Calculated properties

crystal & system & functional & remark & ruthenium-nitrogen distance in the activated complex (bond being broken) [Å] & r(N···H) of the newly forming bond in the transition structure [Å] & abs(ν$_{imag}$) at the TS, rigid slab [cm^-1] & Bader charge on the adsorbate in the transition state (net) [e] & zero-point energy correction to the forward activation energy [eV] \\
\hline
reaction Ru(Me-amd)2(CO)2* + H* → Ru(Me-amd)(CO)2* + HMe-amd* on Ru(10-15) precovered with 11.8 H per nm² & 1.69 nm² cell, HMe-amd: N,N'-dimethylacetamidine, Me-amd: N,N'-dimethylacetamidinate & rev-vdW-DF2 & the barrier may be far too high, as the path may not begin at the reactant's lowest pose; the barrier may be too low, as DFT didn't follow the whole path; DFT didn't follow the whole path & 2.20 & 1.74 & 397 & -0.91 & -0.04 \\